{"formula": "K2CdSnS4", "sg": "C2", "case": "neutral K interstitial, 32-atom cell", "xc": "r2SCAN50", "computed HOMO-LUMO energy gap ΔEHL [eV]": 3.024, "M_tot per cell [μ_B]": 1, "largest on-site spin moment [μ_B]": 0.219}
{"formula": "PbSSnTe", "sg": "P-1", "xc": "DFT (LDA)", "computed HOMO-LUMO energy gap ΔEHL [eV]": 0.000}
{"formula": "stannite CZTSe", "case": "B substituting for Sn, substitution level 1/4", "xc": "DFT (LDA)", "computed HOMO-LUMO energy gap ΔEHL [eV]": 0.000}
{"formula": "TiSnPt2S8", "sg": "P2/m", "xc": "r2SCAN+rVV10", "computed HOMO-LUMO energy gap ΔEHL [eV]": 0.000}
{"formula": "Ga5Al2As5Sb2", "sg": "P1", "case": "neutral Al-on-As antisite (site 3 of 5), 28-atom cell", "xc": "DFT (PBEsol)", "computed HOMO-LUMO energy gap ΔEHL [eV]": 0.000}
{"formula": "AlAs2In2Sb", "sg": "P1", "case": "neutral As-site vacancy (site 3 of 4), cell size N_atoms = 24", "xc": "hybrid DFT (HSE06)", "computed HOMO-LUMO energy gap ΔEHL [eV]": 0.000}
{"formula": "LiCaUF8", "sg": "I-4", "case": "Mo substituting for U, 1 in 4", "xc": "hybrid DFT (HSE06)", "computed HOMO-LUMO energy gap ΔEHL [eV]": 2.827, "M_tot per cell [μ_B]": 4, "largest on-site spin moment [μ_B]": 1.008}
{"formula": "CuSiO3 (copper metasilicate)", "sg": "Pmma", "case": "Nb substituting for Si, substitution level 1/8", "xc": "r2SCAN+rVV10", "remark": "not the ground state", "computed HOMO-LUMO energy gap ΔEHL [eV]": 0.000}
{"formula": "Mg3BN3 (magnesium boron nitride)", "sg": "P4/mmm", "case": "Li substituting for Mg (4-fold site), substitution level 1/24", "xc": "DFT (PBEsol)", "computed HOMO-LUMO energy gap ΔEHL [eV]": 0.000}
{"formula": "In6AlAs6Sb", "sg": "R3m", "case": "P substituting for As (site 6 of 6), 16.7% P", "xc": "MS2", "computed HOMO-LUMO energy gap ΔEHL [eV]": 0.000}
{"formula": "chalcopyrite zinc tin antimonide", "case": "Cd substituting for Sn, substitution level 1/8", "xc": "DFT (PBEsol)", "computed HOMO-LUMO energy gap ΔEHL [eV]": 0.000}
{"formula": "CaFeO6Te", "sg": "P312", "case": "neutral interstitial Ca, cell size N_atoms = 27", "xc": "DFT (PBEsol)", "computed HOMO-LUMO energy gap ΔEHL [eV]": 0.000}